DFT results

Crystal & Symmetry & System & Method & Remark & Result \\
\hline
wurtzite aluminum nitride & - & carbon incorporated on the nitrogen sublattice complexed with interstitial hydrogen (C_N–H_i), charge -1, spin 1/2, about Cs symmetry, nucleus: Al with 1 H at 1.80 Å, 3 N at 1.92 Å and 1 C at 1.96 Å, 1.8 Å from the atom with the most spin & hybrid DFT (HSE06) & this charge is never the stable one; the isotropic part lacks core polarization & isotropic ²⁷Al HFCC 12.0 MHz; ²⁷Al dipolar hyperfine coupling b (A∥ = a_iso + 2b) 3.05 MHz \\
HF-induced splitting of Si(GeH3)F2-GeH3 (SiGe model cluster) at its Si–Ge bond under aqueous conditions & - & 3 further explicit waters, etchant at 1 mol/L, an alternative to the lowest path found, associative path & ωB97M-V/C-PCM//B3LYP-D4 & this method missed its lab check; ωB97M-V's barriers for Ge and SiGe are far above those from measured etch rates & Gibbs free energy barrier at 25 °C (largest rise from the reactants or any preceding minimum) 82.9 kJ/mol \\
gaseous GaF2Br & - & name: bromodifluorogallium & ωB97X-D3(BJ) & - & distance between the central Ga atom and a coordinating F atom 1.735 Å; internuclear separation R(Ga–Br) 2.229 Å; Br–Ga–F angle 122 deg; F–Ga–F angle 116 deg \\
CH2CH2I_ads on platinum (111) & - & - & rev-vdW-DF2 & this method missed its lab check & formation energy taking CH4(g), HI(g) and H2(g) as reference states 0.43 eV \\
a free-standing (001) film of 12 cation layers cut from polar orthorhombic (Pca21) HfO2 & - & polar axis c, 1×2 cell, with 1 × (O²⁻ added on the positive face and O²⁻ taken off on the negative face) per 52 Å² cell & r²SCAN+rVV10 & not checked against measurements & mean bond length of oxygen with 2 cation neighbours on the positively polarised face 1.98 Å; average q_Bader of O bound to 2 cations (P+ face) -1.26 e; mean bond length of oxygen with 4 cation neighbours on the positively polarised face 2.23 Å; average q_Bader of O bound to 4 cations (P+ face) -1.37 e \\
niobium monosulfide (NbS) & P-6m2 & (10-11) top surface, current in that plane and perpendicular to [-12-10], single crystal with fully diffuse surfaces & r²SCAN + a Boltzmann size-effect model & not checked against measurements; its bulk resistivity comes from a calculation that missed its lab check & ρ_film (5 nm, 295 K) 25.1 μΩ·cm; ρ_film (10 nm, 295 K) 21.1 μΩ·cm; ρ_film (20 nm, 295 K) 19.1 μΩ·cm \\
Nb(110) with 7.3 F per nm² on its terrace & - & etch step *NbF2 + *F → NbF3(g) (the Nb is an adatom, and takes F from the terrace), 1.23 nm² cell & r²SCAN+rVV10 & not checked against measurements; a structure isn't fully relaxed; the open-shell product is less sure & E_des (from the most stable adsorbed form found) 3.67 eV \\
reactant complex of the gas-phase reaction Al(CH3CH(CH3)O)(CH3)2 + Si(O)(OSiH3)2 → Al(OSi(OSiH3)2(OCH(CH3)2))(CH3)2 & - & singlet; second reactant: a molecular model of a silanone, which is an Si=O; surface modeled: silica & PBE0-D3(BJ)//ωB97X-D3(BJ) & not checked against measurements & relative enthalpy ΔH at 298 K (isolated reactants taken as zero) -238.2 kJ/mol \\
InGaZnO4 (amorphous) & - & O atom (bonded to 2 In, 1 Ga and 1 Zn; 3.09 Å from the defect) at an O vacancy holding one H (charge -1; as H on metal; the missing O was bonded to 1 In, 1 Ga and 1 Zn; nearest metals In at 1.8 Å, Zn at 1.9 Å, Ga at 2.1 Å, In at 2.7 Å and In at 3.5 Å) & DFT (r2SCAN) & not checked against measurements; a learned potential made the glass; it may ionize in a larger cell; metals trap two of the electrons, and in HSE06 such forms are almost never as stable as charge +1; without the cell's charged background, about 0.2 eV higher per unit of positive charge; with the core hole its sign may differ & O 1s XPS binding energy shift (initial-state approximation) referenced to the mean of all O sites in the defect-free film 0.22 eV; defect-induced initial-state shift in the O 1s binding energy of the same atom -0.33 eV \\
the first transition state in the aqueous oxidation of the Si-H bond of Si(SiH3)3-H (a cluster model of silicon) by H2O2 with F⁻ & - & 3 further explicit waters, etchant at 1 mol/L, its parts already together, multistep oxidation; at this point: Si-F forms & ωB97M-V/SMD//B3LYP-D4 & - & Wiberg bond index of the Si–H bond to the leaving group 0.91; IAO partial charge of the central Si 0.22 e; net atomic charge of the leaving H from IAO population analysis -0.14 e; Wiberg index of the developing Si···F bond 0.15 \\
monoclinic P21/c HfO2 doped with 6.25% Ce on the cation sites & - & clamped to the polar phase's (111) plane at -1% biaxial strain, in its own lowest orientation, one quasi-random Hf30Ce2O64 cell & HSE06 on r²SCAN+rVV10 geometries & not checked against measurements; the monoclinic phase is strongly distorted & energy difference from the polar Pca2_1 film, E − E_film(Pca2_1) -0.4 meV per formula unit \\
H-covered 4H-SiC(0001) & - & band of the Si-H stretch of SiH bonded to three C (one mode per cell) at the reacting site before the step SiH3(g) + H* → SiH4(g) (at a surface Si atom), 1.0 nm² cell & DFT (PBEsol) & not checked against measurements & IR band intensity per simulation cell (electric field along the surface normal) 13 km/mol \\
amorphous Si3N4 with 4.3 NH2 and 4.3 NH per nm² & - & reaction OctSH → C8H17S* + H* (by S-H scission, opening one of the surface's Si-N bonds; OctSH = 1-octanethiol), 2.33 nm² cell & optB88-vdW//r²SCAN+rVV10 & not checked against measurements; its edge-sharing tetrahedra may be unusually reactive; one patch of a glass that a learned potential made; the slab has a lower form & reaction energy from the separated reactants to the adsorbed products -0.85 eV \\
dissociation of adsorbed AlH(N(CH3)2) into adsorbed AlH and adsorbed N(CH3)2 on Mo(110) & - & - & harmonic transition-state theory on rev-vdW-DF2 & this method missed its lab check on barriers; the barrier may be far too high, as the path may not begin at the reactant's lowest pose & log10 of the reverse reaction rate per site in s⁻¹ at unit coverages and 300 °C 7.1 \\
wurtzite AlN with Mg on 8.33% of the cation sites and Zr on 8.33% of the cation sites & - & (0001) film at -1% biaxial strain, one quasi-random Al40Mg4Zr4N48 cell, single domain & DFT (PBEsol) & not checked against measurements & elastic stiffness constant C11 342 GPa; elastic stiffness constant C12 149 GPa; elastic stiffness constant C13 117 GPa; elastic stiffness constant C33 304 GPa; elastic stiffness constant C44 93 GPa \\
the gas-phase dissociation W(CO)(PH3) → W(CO) + PH3 & - & - & ωB97M-V//ωB97X-D3(BJ) & not checked against measurements; a ground state's spin is unsure & bond dissociation energy (BDE) at 0 K 1.34 eV \\
dissociative electron attachment to gas-phase LuBr3 yielding Br⁻ and LuBr2 & - & - & CCSD(T)//ωB97X-D3(BJ) & not checked against measurements & thermochemical threshold at 0 K 1.25 eV \\
pair of neutral Be and Zr atoms in vacuum & - & lowest electronic state found & scalar-relativistic r²SCAN & - & HOMO energy at 0.35 Å -3.61 eV; HOMO energy at 0.4 Å -3.06 eV; HOMO energy at 0.45 Å -4.18 eV; HOMO energy at 0.5 Å -4.27 eV; HOMO energy at 0.6 Å -4.63 eV; HOMO energy at 0.7 Å -4.94 eV \\
ordered GeSe0.75S0.25 & P-1 & hafnium incorporated on the germanium sublattice (HfGe), an ordered alloy, on the 2i site with 1 S + 2 Se neighbours at a mean 2.53 Å & r²SCAN+rVV10 & this charge state isn't settled & Bader charge of the Hf atom in charge state 0 1.79 e \\
film of Hf0.5Zr0.5O2 on SiO2-covered Si(001) & - & O atom (bonded to 1 Si at 1.60 Å and 1 Hf at 1.99 Å with an angle of 131°; 1.7 Å into the amorphous SiO2 from the SiO2/Hf0.5Zr0.5O2 interface nearest the channel's lower face) in a stack & PBEsol ΔSCF on HSE06 geometries & atoms' shifts narrowly missed their lab check; one small model of the interface & O 1s core-level shift (CLS) from the average BE inside the amorphous SiO2 covering the channel's upper face -1.39 eV; initial-state (IS) core-level shift ΔEIS of O 1s, with the mean binding energy inside the amorphous SiO2 on the channel's top face taken as zero -0.78 eV; O 1s final-state shift vs. the mean peak position inside the a-SiO2 on the channel's top face -0.61 eV \\
amorphous WO3 with 4.1 OH per nm² (a model of tungsten's native oxide) & - & reaction O-H* + HfCl4 → O-HfCl3* + HCl at a full inhibitor layer of (dimethylamino)trimethylsilane (bound by SiMe3(NMe2) + H* → SiC3H9* + C2H7N; 2.7 per nm²), 1.46 nm² cell, gas at 10 Pa & transition-state theory on r²SCAN+rVV10 & not checked against measurements; from a constrained structure, not a true saddle; one patch of a glass that a learned potential made; the true top may be higher; with estimated vibrations & Arrhenius Ea of the reaction from the adsorbed state at 250 °C 1.53 eV; log10 of the prefactor of the reaction from the adsorbed state in s⁻¹ at 250 °C 11.8; log10(k/s⁻¹) from the adsorbed state at 250 °C -2.9; log10 of the reaction probability per impingement at T = 250 °C -16.5 \\
amorphous multicomponent oxide with In, Ga and Zn cations in a mole ratio of 2:1:1 & - & In atom (bonded to 6 O; 2.96 Å from the defect) at interstitial H (charge +1; as a hydroxyl; nearest metals Ga at 2.3 Å, In at 2.4 Å, Ga at 2.5 Å, Ga at 2.8 Å and In at 3.0 Å) & LAK on r²SCAN geometries & such values missed their lab check, which had only other elements; a learned potential made the glass & ¹¹⁵In NQCC (C_Q) -84 MHz \\
ditungsten nitride (W2N) & I41/amd & diffusion of interstitial titanium & DFT (r2SCAN) & not checked against measurements; the host's order may not be its lowest; the ideal crystal is unstable in this method; a lower, disordered structure isn't counted & diffusion barrier along [100] 1.65 eV; activation energy for migration in three dimensions 1.75 eV; formation energy of the highest transition state for Ti migration, referenced to bulk Ti 6.90 eV \\
a-In-Ga-O (cation ratio In:Ga = 1:1) & - & Ga atom (neighbours O at 1.87, 1.90, 1.94 and 1.99 Å; H at 1.69 Å; nearest metal In at 3.10 Å; 1.69 Å from the defect) at interstitial H (charge -1; as H on metal; nearest metals Ga at 1.7 Å, In at 2.0 Å, In at 2.7 Å, Ga at 3.0 Å and In at 3.6 Å) & HSE06 ΔSCF on r²SCAN geometries & not checked against measurements; a learned potential made the glass; usually not the lowest form at this charge; without the cell's charged background, about 0.2 eV higher per unit of positive charge & ΔBE(Ga 2p) relative to the Ga mean in the defect-free film -0.60 eV \\
Ni-decorated Σ11 (113)[1-10] STGB of FCC Cu & - & substituting for Cu, 3.14 solute atoms per nm² & LAK + Landauer transport & the same calculation in r2SCAN missed its lab check on pure metals' clean boundaries; the solute hardly binds there; the solute's site lies off the boundary plane; may not be converged & ΔγGB (specific resistance change from the clean GB) 0.0519 fΩ m²; ASR (area-specific resistance) 0.119 fΩ m²; electron reflection coefficient R (mean) 11.9 %; Landauer conductance divided by cross-sectional area 0.9976 ×10¹⁵ S/m² \\
TiO2 in the α-PbO2 structure with 1 Ti replaced by Mg and 1 oxygen vacancy in a cell of 12 formula units & - & lowest arrangement found, stress-free, space group P1 & HSE06 on r²SCAN+rVV10 geometries & not checked against measurements; the α-PbO2-type cell's phonons weren't tested & theoretical band gap 4.33 eV \\
bare α-Al2O3(0001) & - & surface Al atom (bonded to 3 O, and to Cl of the adsorbate; 0.5 Å above the adsorbate-free surface's top heavy atom) beside intact adsorbed BCl3, coverage 0.73 per nm² & r²SCAN ΔSCF on r²SCAN+rVV10 geometries & its lab check passed, but had no case like this; its calibration, in a metal, may not carry over; at best metastable, as a reacted form is lower; a bond of the surface opens & Al 2p3/2 BE (vs. E_vac of the adsorbate-free surface, one-point calibration to experiment) 79.60 eV \\
HfO2/SiO2 on Si(001) (model 2) & - & mean line of the regular Si atoms inside the Si in a stack & PBEsol ΔSCF on HSE06 geometries & one small model of the interface & Si 2p XPS peak position in binding energy (Si VBM at zero, calibrated to one measured peak) 99.61 eV \\
c-boron nitride & - & diffusion of interstitial tungsten, path: the lowest for long-range travel, charge +2 & DFT (PBEsol) & a rival form or path lies close; not checked against measurements & lowest principal value of the migration dipole tensor, P_saddle − ⟨P_ground⟩ with the ground state averaged over its orientations (positive when it dilates the lattice) -10.3 eV; middle eigenvalue of ΔP = P_saddle − ⟨P_ground state⟩, with ⟨ ⟩ the average over orientations (positive for lattice expansion) -7.1 eV; max. principal value of the migration dipole tensor, transition state minus orientational average of the ground state (> 0 for expansion) 3.7 eV \\
otherwise clean 1 ML Ge/Si(001)-(2×1) & - & reaction SiCl2* → SiCl* + Cl* (decomposition of an adsorbed fragment; the group's Cl moves to a surface Ge atom that is two bonds from its site) bridging the two atoms of one dimer (Ge and Ge), 2.36 nm² cell & transition-state theory on HSE06-D3(BJ)//r²SCAN+rVV10 & r2SCAN+rVV10 missed its lab check on barriers & log10 of the rate constant in s⁻¹ at 400 °C 5.6; log10 of the rate constant in s⁻¹ at 600 °C 7.2; log10 of the rate constant in s⁻¹ at 800 °C 8.2; log10 of the rate constant in s⁻¹ at 1000 °C 8.9 \\
amorphous In-Zn oxide (In:Zn = 1:3) & - & Zn atom (bonded to 4 O; 3.64 Å from the defect) at an O vacancy holding one H (charge -1; as H on metal; the missing O was bonded to 4 Zn; nearest metals Zn at 1.3 Å, Zn at 1.7 Å, Zn at 1.7 Å, Zn at 2.8 Å and In at 3.3 Å) & HSE06 on r²SCAN geometries & such values missed their lab check; a learned potential made the glass; it may ionize in a larger cell; metals trap two of the electrons, and in HSE06 such forms are almost never as stable as charge +1; includes a lasting rearrangement of the glass & zinc-67 quadrupolar coupling C_Q 28.7 MHz \\
outward F diffusion at Rh(111) & - & 1.8 F atoms/nm², from its most stable site 2.15 to 4.3 Å deep to that on the surface & r²SCAN+rVV10 on rescaled rev-vdW-DF2 geometries & not checked against measurements; the slab may have a lower magnetic state; metastable, as a structure with a displaced host atom lies lower; a lower minimum on the inner side makes the barrier from there higher; the saddle leads to a state with a displaced host atom & Ea (overall, without ZPE) 1.72 eV \\